First-principles data

Cd3Se2Te in C2, on the lattice of Hg3Se2Te; HSE06; theoretical smallest direct gap: 0.711 eV
GaLaSe₂ in P2₁, at 2 GPa; HISS+SOC; theoretical smallest direct gap: 1.500 eV
ilmenite-type zinc metasilicate; HSE06; theoretical smallest direct gap: 6.185 eV
CdGaSbTe in R3m, on the lattice of HgGaSbTe; evGW0@r2SCAN; theoretical smallest direct gap: 0.813 eV
AlBCu₂S₄ in I4̄, +0.8% biaxial strain in the (001) plane; SCAN; theoretical smallest direct gap: 2.121 eV
LiNbF6 in C2/m; DD-PBE0+SOC; theoretical smallest direct gap: 10.82 eV
ReSTe in F-43m; HISS; theoretical smallest direct gap: 1.299 eV
Ca₄Nb₂S₉ in P6₃/m; HSE06; theoretical smallest direct gap: 2.478 eV
ScInAl2N4 in P-4m2, +2.4% biaxial strain in the (001) plane, other dimensions held; mTASK; theoretical smallest direct gap: 3.075 eV
Ag₂AlF₅ in Immm; LDA; theoretical smallest direct gap: 1.346 eV
AgCaSb in P6₃mc; M05-2X; theoretical smallest direct gap: 3.714 eV
AuBiCa₂ in Fm3̄m; HSE06 (remark: doubtful: the gap is so narrow that the bands may be crossed or inverted); theoretical smallest direct gap: 0.068 eV
AlCdSbTe in R3m; PBEsol; theoretical smallest direct gap: 0.951 eV
Mg2ZnS3 in P63/mcm; PBEsol; theoretical smallest direct gap: 2.169 eV
Al₃Ga₃S₃Se₂Te in P31m, -1% biaxial strain in the (0001) plane; DSH+SOC; theoretical smallest direct gap: 2.724 eV
CsKNa₂Se₂ in P4mm; HSE06; theoretical smallest direct gap: 2.910 eV
AlAsPTl in P3m1; HSE06; theoretical smallest direct gap: 0.472 eV
Ba4P2FBr in P2/m; DD-r2SCANH; theoretical smallest direct gap: 2.228 eV
MgAl2O4 spinel in Fd-3m, -3% biaxial strain in the (110) plane, other dimensions held; HSE06; theoretical smallest direct gap: 7.717 eV
MgS₂SeSn₂ in Immm; mBEEF; theoretical smallest direct gap: 1.049 eV
NaAl2BiO6 in R3, on the lattice of NaTi2BiO6; HISS; theoretical smallest direct gap: 2.494 eV
Br₄Cs₃Fr in Cmmm, -1.5% biaxial strain in the (010) plane; DD-RSH-CAM; theoretical smallest direct gap: 7.455 eV
Li2HgGeS2Se2 in C2; HSE06; theoretical smallest direct gap: 2.299 eV; hole mass (harmonic mean over directions): 0.504 m_e
Mg₂O₃Zn in P6̄m2, +1% biaxial strain in the (0001) plane; LMBJ; theoretical smallest direct gap: 4.428 eV
BeCd₂Te₃ in P3m1, on the lattice of BeZn2Te3; evGW@r2SCAN; theoretical smallest direct gap: 2.957 eV
Br₂ClIK₄ in I4̄, +0.75% biaxial strain in the (001) plane; HSE06; theoretical smallest direct gap: 4.981 eV
Au₂CaO₄ in I4₁/a; HSE06; theoretical smallest direct gap: 3.335 eV
3R-tungsten disulfide in R3m, +1.5% shear strain between [1-100] and [11-20]; HSE06+D3(BJ); theoretical smallest direct gap: 2.331 eV [measured: unstrained WS2 (3R, R3m): smallest direct gap 2.06 eV (77 K, A exciton transition energy, exciton binding not added)]
I₆PtSe₂ in P1̄; optB86b-vdW; theoretical smallest direct gap: 0.345 eV
AlF₆Y in Fm3̄m; revTPSS; theoretical smallest direct gap: 7.825 eV
ZrNBr in P4/nmm, on the lattice of ThNBr; HSE06; theoretical smallest direct gap: 2.001 eV
ordered Mg₀.₂Cd₀.₈O in I4̄, -1.5% uniaxial strain along [001]; PBEsol; theoretical smallest direct gap: 0.225 eV